At the r2SCAN level, CrZnAl2 in No. 139 shows a 400–700 nm absorption cross section per volume of a sphere in water in the small-particle limit of 8.9 μm²/μm³ and a 700–1350 nm absorption cross section per volume of a sphere in water in the small-particle limit of 4.7 μm²/μm³. At the r2SCAN level, Sc2CrAl3 in No. 194 shows a 400–700 nm absorption cross section per volume of a sphere in water in the small-particle limit of 16 μm²/μm³ and a 700–1350 nm absorption cross section per volume of a sphere in water in the small-particle limit of 4.0 μm²/μm³. According to r2SCAN, UMn2Ge2 in I4/mmm has a 400–700 nm absorption cross section per volume of a sphere in water in the small-particle limit of 14 μm²/μm³ and a 700–1350 nm absorption cross section per volume of a sphere in water in the small-particle limit of 5.3 μm²/μm³. According to r2SCAN, C14 CeOs2 has a 400–700 nm absorption cross section per volume of a sphere in water in the small-particle limit of 9.8 μm²/μm³ and a 700–1350 nm absorption cross section per volume of a sphere in water in the small-particle limit of 3.1 μm²/μm³. At the r2SCAN level, MnPd4Al3 in No. 166 shows a 400–700 nm absorption cross section per volume of a sphere in water in the small-particle limit of 32 μm²/μm³ and a 700–1350 nm absorption cross section per volume of a sphere in water in the small-particle limit of 4.1 μm²/μm³. According to r2SCAN, ZnZr4N2S in No. 187 has a 400–700 nm absorption cross section per volume of a sphere in water in the small-particle limit of 18 μm²/μm³ and a 700–1350 nm absorption cross section per volume of a sphere in water in the small-particle limit of 4.6 μm²/μm³. According to r2SCAN, La2O in P4/mmm has a 400–700 nm absorption cross section per volume of a sphere in water in the small-particle limit of 27 μm²/μm³ and a 700–1350 nm absorption cross section per volume of a sphere in water in the small-particle limit of 3.9 μm²/μm³. According to r²SCAN+rVV10, Cs2AgSnCl6 in I4/mmm has a 400–700 nm absorption cross section per volume of a sphere in water in the small-particle limit of 10 μm²/μm³ and a 700–1350 nm absorption cross section per volume of a sphere in water in the small-particle limit of 3.4 μm²/μm³.